First-principles data

[RPBE] Ca2Cu3 (space group Cmce), (010) surface (remark: relaxed again to a volume 8% larger than its try's): E_ads(H) from RPBE = -0.46 eV, E_ads(S) from RPBE = -2.92 eV, ΔE_H* − ΔE_S* (RPBE) = 2.46 eV
[RPBE] CoP3 (space group Im-3), (100) surface: E_ads(H) from RPBE = -0.78 eV, E_ads(S) from RPBE = -0.61 eV, ΔE_H* − ΔE_S* (RPBE) = -0.17 eV
[RPBE] (100)-oriented Hf6Fe16Si7 surface (space group Fm-3m, #225): E_ads(H) from RPBE = -0.66 eV, E_ads(S) from RPBE = -3.70 eV, ΔE_H* − ΔE_S* (RPBE) = 3.04 eV
[RPBE] (20-1)-oriented Y3RhGa3 surface (space group C2/m, #12): E_ads(H) from RPBE = -0.49 eV, RPBE adsorption energy of NH2 = -0.98 eV, RPBE ΔΔE_ads (H − NH2) = 0.49 eV